DFT results

MgV5O10 [P1, triclinic] | r2SCAN+U | bulk modulus B0: 149 GPa
CsPO2F2 [Pnma, orthorhombic] | r2SCAN | bulk modulus B0: 16 GPa
Hf2Se3 [C2/m, monoclinic] | r2SCAN | bulk modulus B0: 76 GPa
FeAlO3 [R-3, rhombohedral] | r2SCAN+U | bulk modulus B0: 233 GPa